First-principles data

Within r2SCAN meta-GGA, LiSi [I41/a] is found to have an elastic constant (C16) of -0.2 GPa.

Within r2SCAN+rVV10, AuSbSe2 [R-3m] is found to have an elastic constant (C11) of 46.2 GPa, an elastic constant (C12) of 27.7 GPa, an elastic constant (C13) of 53.7 GPa, an elastic constant (C33) of 159 GPa, an elastic constant (C44) of 0.4 GPa and an elastic constant (C14) of 2.4 GPa.

Within r2SCAN meta-GGA, In4GaSn5 [Cmmm] is found to have an elastic constant (C44) of 9.1 GPa, an elastic constant (C55) of 12.1 GPa and an elastic constant (C66) of 4.9 GPa.

Within r2SCAN meta-GGA, Y2MgNi [P4/mmm] is found to have an elastic constant (C11) of 112 GPa, an elastic constant (C12) of 31.7 GPa, an elastic constant (C13) of 43.8 GPa, an elastic constant (C33) of 58.3 GPa, an elastic constant (C44) of 34.5 GPa and an elastic constant (C66) of 21.3 GPa.